trigonal TiSi2NbC4 [P3m1], -1.6% biaxial strain parallel to (0001) by PBEsol => εzz (z normal to the (0001) plane) 0.905 %
hexagonal barium iron nitride (Ba3FeN3) [P63/m], -1.5% biaxial strain parallel to (0001) by PBEsol => εzz (z normal to the (0001) plane) 1.032 %
trigonal Ga4TeSeS2 [P3m1], -1.6% biaxial strain parallel to (0001) by PBE+D3(BJ) => εzz (z normal to the (0001) plane) 0.911 %
SiSn [R3m], -1% biaxial strain in the (0001) plane by PBEsol => εzz (z normal to the (0001) plane) 0.455 %
Ti6AlSiC4 [P-6m2], +3% biaxial strain in the (0001) plane by PBE => εzz (z normal to the (0001) plane) -1.509 %
hexagonal intermetallic CoCu [P63/mmc], +1.5% biaxial strain parallel to (0001) by PBEsol => εzz (z normal to the (0001) plane) -0.919 %
rhombohedral intermetallic CoNi2Cu2 [R3m], -1.5% biaxial strain parallel to (0001) by r2SCAN => εzz (z normal to the (0001) plane) 0.910 %
rhombohedral cesium cadmium nickel fluoride (Cs4CdNi3F12) [R-3m], +2.4% biaxial strain parallel to (0001) by r2SCAN => εzz (z normal to the (0001) plane) -1.690 %
rhombohedral lithium magnesium manganese oxide (LiMg2Mn3O8) [R3m], -3.6% biaxial strain parallel to (0001) by PBEsol => εzz (z normal to the (0001) plane) 2.520 %
rhombohedral indium bismuth telluride (InBi3Te3) [R3m], +3% biaxial strain parallel to (0001) by PBE+D3(BJ) => εzz (z normal to the (0001) plane) -3.915 %
trigonal gallium aluminum nitride (GaAlN2) [P3m1], -0.8% biaxial strain parallel to (0001) by r2SCAN => εzz (z normal to the (0001) plane) 0.407 %
trigonal molybdenum tin silicide (MoSnSi) [P3212], -3% biaxial strain parallel to (0001) by PBEsol => εzz (z normal to the (0001) plane) 2.034 %
rhombohedral indium aluminum oxide (InAlO3) [R3c], +1.5% biaxial strain parallel to (0001) by PBE => εzz (z normal to the (0001) plane) -0.986 %
hexagonal molybdenum nitride (MoN) [P63/mmc], -1.5% biaxial strain parallel to (0001) by PBE => εzz (z normal to the (0001) plane) 0.842 %
LaBiAl2O6 [R32], +1.5% biaxial strain in the (0001) plane by PBE => εzz (z normal to the (0001) plane) -0.703 %
trigonal indium gallium aluminum nitride (In2Ga5AlN8) [P3m1], -1.6% biaxial strain parallel to (0001) by PBE => εzz (z normal to the (0001) plane) 0.813 %
CaMn2Sb2 [P-3m1], -0.8% biaxial strain in the (0001) plane by PBEsol => εzz (z normal to the (0001) plane) 0.716 %
1T-HfSe2 [P-3m1], +1.6% biaxial strain in the (0001) plane by PBE+D3(BJ) => εzz (z normal to the (0001) plane) -0.640 %
trigonal SnGe9Si2 [P3m1], -2.4% biaxial strain parallel to (0001) by PBEsol => εzz (z normal to the (0001) plane) 1.400 %
hexagonal NbSbBr [P-6m2], -1% biaxial strain parallel to (0001) by rev-vdW-DF2 => εzz (z normal to the (0001) plane) 0.678 %
hexagonal BaVSe3 [P63/mmc], +1% biaxial strain parallel to (0001) by PBE => εzz (z normal to the (0001) plane) -0.561 %
GaGe2SbTe5 [P3m1], +1.5% biaxial strain in the (0001) plane by rVV10 => εzz (z normal to the (0001) plane) -1.719 %
trigonal In3GaTe2Se2 [P3m1], +1% biaxial strain parallel to (0001) by PBE+D3(BJ) => εzz (z normal to the (0001) plane) -0.586 %
R8 Ge [R-3], +1% biaxial strain parallel to (0001) by PBE => εzz (z normal to the (0001) plane) -0.612 %
Si3As3N [P63/m], +1.5% biaxial strain in the (0001) plane by r2SCAN => εzz (z normal to the (0001) plane) -1.191 %
rhombohedral Bi2Te2S [R-3m], -0.8% biaxial strain parallel to (0001) by PBE+D3(BJ) => εzz (z normal to the (0001) plane) 0.880 %
hexagonal LiAlPI [P63mc], +1% biaxial strain parallel to (0001) by PBEsol => εzz (z normal to the (0001) plane) -0.374 %
trigonal barium chromium manganese oxide (Ba2CrMnO6) [P-3m1], -1% biaxial strain parallel to (0001) by PBE => εzz (z normal to the (0001) plane) 0.298 %
rhombohedral Ge9Si5 [R3m], -1.6% biaxial strain parallel to (0001) by PBEsol => εzz (z normal to the (0001) plane) 0.647 %
rhombohedral palladium platinum aluminum germanide (Pd3PtAl3Ge) [R3], +0.8% biaxial strain parallel to (0001) by PBEsol => εzz (z normal to the (0001) plane) -0.706 %
rhombohedral GeBiSbTe4 [R3m], +2% biaxial strain parallel to (0001) by rev-vdW-DF2 => εzz (z normal to the (0001) plane) -2.180 %
trigonal intermetallic PtCuAl3 [P3m1], -1% biaxial strain parallel to (0001) by PBE => εzz (z normal to the (0001) plane) 0.540 %